Calculated properties

Crystal & System & Theory & Remark & Result \\
\hline
adsorbate-free Cu (100) facet & C atom (bonded to 3 H and Si; one of 3 alike) of intact adsorbed SiMe3(NMe2), coverage 0.99 per nm² & r2SCAN ΔSCF on r2SCAN+rVV10 geometries & not checked against measurements & initial-state part of the C 1s shift (relative to C bonded to 3 H and Si in gaseous SiMe3(NMe2), after adding the adsorbate-free surface's work function) 1.33 eV \\
adsorbate-free Ge(100) with buckled Ge-Ge dimers in a p(2×2) arrangement & C atom (bonded to H, C and N; C-C 1.36 Å, C-N 1.38 Å) of intact adsorbed pyrrole, coverage 0.78 per nm² & r2SCAN ΔSCF on r2SCAN+rVV10 geometries & not checked against measurements & initial-state part of the C 1s shift (relative to C bonded to H, N and C in gaseous pyrrole) 1.65 eV \\
SiO2 on the polar faces of 4H-SiC & C atom (bonded to 4 Si at 1.79 to 1.86 Å; 2.5 Å from the defect's centre; 1.6 Å into the 4H-SiC from the interface at the Si face (0001) of 4H-SiC) at a C dangling bond (backed by three Si, a C adatom over a second-layer C) with N in place of the C (charge -1; spin moment 1 μB; 0.3 Å into the amorphous SiO2 from the interface at the Si face (0001) of 4H-SiC) in a stack & PBEsol ΔSCF on HSE06 geometries & atoms' shifts narrowly missed their lab check; one small model of the interface; its carriers may lie in a trap of the stack's own; atoms move off their sites & initial-state part of the C 1s shift (relative to the same atom without the defect) 0.20 eV; final-state (screening) part of the C 1s shift (relative to the same atom without the defect) -0.09 eV \\
α-cristobalite SiO$_2$ (101) with a trimethylsiloxy grafting density of 2.4 nm⁻² and a surface OH density of 2.4 nm⁻² & C atom (in C3H9Si; bonded to 3 H and Si; one of 3 alike) of the adsorbed product of the step O-H* + SiMe3(NMe2) → O-SiMe3* + HNMe2, coverage 0.61 per nm² & r2SCAN ΔSCF on r2SCAN+rVV10 geometries & not checked against measurements; one of several forms of this termination; the product may have lower forms & initial-state part of the C 1s shift (relative to C bonded to 3 H and Si in gaseous SiMe3(NMe2)) -0.08 eV \\